Compound	Space group	System	Functional	Remark	⁶⁹Ga isotropic hyperfine coupling [MHz]	⁶⁹Ga anisotropic hyperfine parameter b (A∥ = a + 2b) [MHz]
wurtzite GaN	P63mc	B on Ga's site next to Fe on Ga's site, charge -1, spin 2, about C1 symmetry, nucleus: Ga with 4 N at 1.91 to 2.00 Å, 3.09 Å from the atom with the most spin	HSE06	the isotropic part lacks core polarization	5.01	0.59